DFT results

| compound | space group | case | method | total magnetic moment per atom [μ_B/atom] |
|---|---|---|---|---|
| KTlInTiCl₆ | No. 146 | (11-20) in-plane biaxial strain of +2% | GGA-PBEsol | 0.10 |
| FeCo₂Ni₉ | No. 123 | at 4 GPa | LDA+SOC | 0.94 |
| Ba₂MnZn₂As₂O₂ | No. 139 | ferromagnetic order | WC | 0.51 |
| H6VO3F3 | R3m | at 6 GPa | v2-sregTM | 0.15 |
| CoCu₃ | No. 139 | - | r²SCAN | 0.46 |
| MnN | I4/mmm | +1% biaxial strain in the (100) plane | GGA-PBEsol | 0.00 |
| GdSn₃ | No. 123 | -1% [110] uniaxial strain | PBEsol+U+SOC | 0.00 |
| NdSb₂O₄Cl | No. 123 | - | N12 | 0.38 |